Computed values

LiPbAcTe₃ in P2₁/m; r2SCAN+rVV10; NN Li–Te separation: 2.78 Å; NN Pb–Te separation: 3.16 Å; NN Ac–Te separation: 3.36 Å
YMg2Ag2Sn2 in R-3m; DFT (r2SCAN); NN Mg–Ag separation: 2.78 Å; NN Ag–Sn separation: 2.84 Å; NN Y–Sn separation: 3.18 Å
CsTmO₂ in R3̄m; DFT (r2SCAN); NN Tm–O separation: 2.29 Å; NN Cs–O separation: 3.06 Å
Ta2CoRh5 in Pbam; DFT (r2SCAN); NN Co–Rh separation: 2.65 Å; NN Ta–Rh separation: 2.67 Å
LaRh₂GaSn in P4/nmm; DFT (r2SCAN); NN Rh–Ga separation: 2.49 Å; NN Rh–Sn separation: 2.62 Å; NN La–Ga separation: 3.37 Å
Zr8C2O in C2/m; DFT (r2SCAN); NN Zr–C separation: 2.21 Å; NN Zr–O separation: 2.25 Å
YSc₂Sb in Cmcm; r2SCAN+rVV10; dNN(Sc–Sc): 3.08 Å; NN Sc–Sb separation: 3.09 Å; NN Y–Sb separation: 3.14 Å
BaSr₂TeO₆ in P2₁/c; DFT (r2SCAN); NN Te–O separation: 1.93 Å; NN Sr–O separation: 2.50 Å; NN Ba–O separation: 2.53 Å
TlAg₂AsSe₄ in I222; r2SCAN+rVV10; NN As–Se separation: 2.34 Å; NN Ag–Se separation: 2.59 Å; NN Tl–Se separation: 3.32 Å
CaPdSi in P2₁3; DFT (r2SCAN); NN Pd–Si separation: 2.31 Å; NN Ca–Si separation: 3.16 Å
NaSnP in P3m1; r2SCAN+rVV10; NN Sn–P separation: 2.60 Å; NN Na–P separation: 2.93 Å
TaMo₂ in Cmcm; DFT (r2SCAN); dNN(Mo–Mo): 2.70 Å; NN Ta–Mo separation: 2.76 Å
KAuBr2Cl2 in C2/c; r2SCAN+rVV10; NN Au–Cl separation: 2.30 Å; NN Au–Br separation: 2.46 Å; NN K–Cl separation: 3.32 Å
Sc₂MgIr in P4/mmm; DFT (r2SCAN); NN Sc–Ir separation: 2.79 Å; NN Sc–Mg separation: 3.16 Å
Pu₃I₇Br in P3m1; r2SCAN+rVV10; NN Pu–Br separation: 2.99 Å; NN Pu–I separation: 3.11 Å
Ni₅PdBr₁₂ in C2/m; r2SCAN+U+rVV10; NN Ni–Br separation: 2.55 Å; NN Pd–Br separation: 2.63 Å
Ca₂CoRhSn₄ in Amm2; DFT (r2SCAN); NN Co–Sn separation: 2.65 Å; NN Rh–Sn separation: 2.73 Å; NN Ca–Co separation: 3.02 Å; NN Ca–Rh separation: 3.03 Å
Hg₃In₄I₄ in P1̄; r2SCAN+rVV10; dNN(Hg–Hg): 3.07 Å; NN Hg–In separation: 3.10 Å; NN In–I separation: 3.16 Å
Sc₆RhZn₅ in Cmmm; DFT (r2SCAN); NN Sc–Rh separation: 2.81 Å; NN Sc–Zn separation: 2.84 Å
CrMn₄Co₁₀Si₅ in R3̄m; DFT (r2SCAN); NN Co–Si separation: 2.41 Å; NN Mn–Co separation: 2.41 Å; NN Cr–Co separation: 2.42 Å
CaAg4Au4 in I4/mmm; DFT (r2SCAN); dNN(Ag–Ag): 2.84 Å; dNN(Au–Au): 2.92 Å; NN Ca–Ag separation: 3.00 Å
Sc₃RhInGa₂Ge₂ in Amm2; DFT (r2SCAN); NN Rh–Ga separation: 2.58 Å; NN Ga–Ge separation: 2.59 Å; NN Sc–Rh separation: 2.66 Å; NN In–Ge separation: 2.69 Å; NN Sc–Ge separation: 2.83 Å
V6MnFe5 in Immm; DFT (r2SCAN); NN V–Fe separation: 2.55 Å; NN V–Mn separation: 2.56 Å
Ag₂CdGeTe₃Se in Cm; r2SCAN+rVV10; NN Ge–Se separation: 2.40 Å; NN Ge–Te separation: 2.60 Å; NN Ag–Se separation: 2.61 Å; NN Cd–Se separation: 2.72 Å